DFT results

GGA-PBEsol gives a Nb(110) slab (14.0 Å thin film) a N(E) within ~0.2 eV of E_F of 1.424 states/eV per atom.
PBE+D3(BJ) predicts that a sheet of VSn3S8 in P-3m1, No. 164 (2-layer) (remark: doubtful: the cells may differ in a second way, such as a distortion that only some of them made, so their differences needn't come from the stated change) has a N(E) within ~0.2 eV of E_F of 0.261 states/eV per atom, a spin polarization near the Fermi level of 90.94 % and a highest spin magnetic moment among all atomic sites of 0.911 μB.
GGA-PBE predicts that the (110) surface of PbBi in P4/mmm (7.5 Å film) (remark: doubtful: the k-mesh, or the interpolation on it, may be too coarse) has a N(E) within ~0.2 eV of E_F of 0.572 states/eV per atom.
r²SCAN predicts that a (001) film of W2Mo5 (about 10 Å thick ({411} on the underlying cubic axes), with Ru for the outermost Mo) has a N(E) within ~0.2 eV of E_F of 0.848 states/eV per atom.
GGA-PBE gives a Ru2Pt(001) slab in Immm, No. 71 (12.4 Å thin film) a N(E) within ~0.2 eV of E_F of 1.464 states/eV per atom.
SCAN predicts that the (0001) surface of alpha-Ti in P63/mmc (18.6 Å film) has a N(E) within ~0.2 eV of E_F of 1.264 states/eV per atom.
LDA gives 1T-TiSe2 a N(E) within ~0.2 eV of E_F of 0.327 states/eV per atom and a mean Fermi velocity ⟨v_F⟩ of 4.268 10⁵ m/s.
GGA-PBE gives AgAl in R-3m, No. 166 a N(E) within ~0.2 eV of E_F of 0.337 states/eV per atom and a mean Fermi velocity ⟨v_F⟩ of 10.19 10⁵ m/s.